Simulation summary

A neutral Bi vacancy (site 3 of 3) in Sc2Bi3SbTe9 [P1] (30-atom cell) was studied in HSE06+D3(BJ), where its calculated largest gap near E_F equals 1.312 eV, its calculated highest occupied to lowest unoccupied eigenvalue gap equals 0.000 eV and its maximum atom-resolved spin moment equals 0.257 Bohr magnetons.

Mn replacing Pt (Mn_Pt) (site 1 of 4) in NbPt₃ [P2₁/m, monoclinic] (8.33% Mn) was studied in LDA, where its average DOS within approximately ±0.4 eV of the Fermi level equals 0.580 states/eV per atom, its spin polarization near the Fermi level equals -14.79 %, its total magnetic moment per cell equals 3.232 Bohr magnetons and its maximum atom-resolved spin moment equals 3.304 Bohr magnetons.